First-principles data

formula  space group  method  result
SrNb2V2O11  Cm  DFT-r2SCAN  formation energy per atom -2.87 eV atom⁻¹
rhombohedral lithium hexafluorophosphate (LiPF₆)  No. 148  r²SCAN+rVV10  εs 3.5
orthorhombic NiYH₃  No. 63  DFT-r2SCAN  average volume per atom 9.3 Å³ per atom
orthorhombic HgBaSe₂  No. 62  r²SCAN+rVV10  mass density 6.77 g/cc; E_hull (compound itself excluded from the hull) 18 meV atom⁻¹; cohesion energy 3.44 eV atom⁻¹
rhombohedral MgLi₄P₂  No. 160  DFT-HSE06  net spin moment 0.00 Bohr magnetons per atom
tetragonal FeTlS₂  No. 119  r²SCAN+rVV10  conduction-band density of states effective mass 1.78 m_e; effective electron mass mn* in the direction of lowest mass 1.17 m_e; m*e along the heaviest axis 7.37 m_e; energy of the next band above the CBM at the same k-point, relative to the CBM 0.21 eV; hole density-of-states effective mass 2.81 m_e; effective hole mass mh* along the direction of smallest mass 0.76 m_e
monoclinic SnBeLiF₇  No. 14  HSE06, on the structure from r²SCAN+rVV10, of the electrons alone, at long wavelengths  n (HSE06) 1.303; birefringence at the HSE06 level 0.012
tetragonal AgLiTe  No. 129  r²SCAN+rVV10  mass density 6.17 g/cc; E_hull (compound itself excluded from the hull) 21 meV atom⁻¹; cohesion energy 3.04 eV atom⁻¹